Simulation summary

| formula | case | theory | remark | Fermi-contact term A$_{iso}$ for In-115, atom of highest spin density, q = 0 [MHz] |
|---|---|---|---|---|
| vacant arsenic site near the boundary between the Al$_{2}$O$_{3}$ overlayer and indium-terminated InAs(001) | 8.2 Å into the InAs from interface 2, the lower cation-terminated (001) face of InAs against Al2O3, at a site bonded to 4 In | HSE06 | one site in one model; this method missed its lab check | 2884.3 |
| H interstitial in the interfacial region of HfO$_{2}$ on In-terminated (001) InAs | 2.1 Å into the InAs from interface 1, the upper cation-terminated (001) face of InAs against HfO2, bonded to 1 As at charge +1, bonded to 1 In at charge -1 | HSE06 | one site in one model; this method missed its lab check | 4021.4 |